[HSE06 ΔSCF on r2SCAN+rVV10 geometries] bare amorphous InGaZnO4, surface Zn atom (bonded to 3 O, and to N of the adsorbate; 1.5 Å below the adsorbate-free surface's top heavy atom) beside intact adsorbed Zr(NMe2)4, coverage 0.86 per nm² (remark: its lab check passed, but had no case like this; one small patch, and a learned potential made the glass; partly dissociated, with a bond stretched by over 18%; its calibration, in a metal, may not carry over): Zn 2p3/2 core-level binding energy (CLBE, from the surface's pre-adsorption vacuum level, aligned to one measured peak) = 1027.60 eV